Calculated properties

## Mn4FePtNi4 (P4/m), (110) surface, 14.1 Å film
DFT (PBEsol) results
remark: doubtful: the cells may differ in a second way, such as a distortion that only some of them made, so their differences needn't come from the stated change
net magnetization: 2.1 μ_B/atom

## Tl2MnSiSe4 (I-42m), (100) surface, 7.9 Å film
vdW-DF-cx results
remark: not the ground state
net magnetization: 0.6 μ_B/atom